r2SCAN run on zirconia [Pbcn] finished: density = 5.48 g/cm³, energy above competing phases = 41 meV/atom, cohesive energy = 7.49 eV/atom [expt.: ZrO2 (P21/c): cohesive energy = 7.59 eV per atom (atomization enthalpy at 298 K, from measured heats, thermochemical cycle); ZrO2 (α, P21/c): density = 5.68 g/cm³]
r2SCAN+rVV10 run on RbLi2Bi2SbTe3Se3 [R3m], no spin finished: density = 5.67 g/cm³, cohesive energy = 2.96 eV/atom, states at Fermi level = 0.119 per eV per atom
r2SCAN+rVV10 run on SrLa3Sb2 [P4/nmm] finished: density = 6.18 g/cm³, energy above competing phases = 14 meV/atom, cohesive energy = 4.45 eV/atom, states at Fermi level = 0.82 per eV per atom
r2SCAN+rVV10 run on Sc2HfPt3SnSb2 [I-4m2] finished: density = 10.62 g/cm³, energy above competing phases = 3 meV/atom, cohesive energy = 5.95 eV/atom
r2SCAN run on Ti5SiSb3 [Cmcm] finished: density = 6.43 g/cm³, energy above competing phases = 156 meV/atom, cohesive energy = 4.47 eV/atom, states at Fermi level = 0.71 per eV per atom
r2SCAN+rVV10 run on Ba2MgTe3 [Pnma] finished: density = 5.08 g/cm³, energy above competing phases = -7 meV/atom, cohesive energy = 4.06 eV/atom
r2SCAN run on iron monoaluminide [P21/m] finished: density = 5.41 g/cm³, energy above competing phases = 24 meV/atom, cohesive energy = 4.35 eV/atom, states at Fermi level = 0.53 per eV per atom [expt.: FeAl (Pm-3m): density = 5.56 g/cm³]
r2SCAN run on MnAl7Nb7WO32 [Pm] finished: density = 4.61 g/cm³, energy above competing phases = 21 meV/atom, cohesive energy = 6.56 eV/atom